Computed values

formula	symmetry	system	functional	result
BiNOF6	P-1	no spin	r²SCAN+rVV10	formation energy -1.6 eV per atom
Ti$_{3}$SnO$_{8}$	Immm	-	r²SCAN	V/N 11 A^3/atom
Be$_{3}$WN$_{4}$	P$\bar{4}$3m	temperature: 300, grain: 20	HSE06	lattice part of the thermal conductivity parallel to c at 300 K (Boltzmann transport theory, HSE06 hybrid DFT) 57.46 W m-1 K-1
CsPrZnS$_{3}$	Cmcm	-	r²SCAN+rVV10	D$_{calc}$ 4.20 g cm⁻³
YAgMgTe$_{3}$	R3m	-	r²SCAN	formation energy -1.1 eV per atom
HfBeGa$_{2}$	P4/mmm	-	GGA-PBEsol	compression modulus 124 GPa
ScSbSe$_{3}$	Pnma	-	r²SCAN+rVV10	V/N 26 A^3/atom
KPb2Mg2V3O12	I41/acd	-	r²SCAN+U	D$_{calc}$ 5.30 g cm⁻³; ΔE vs. competing phases -1 meV per atom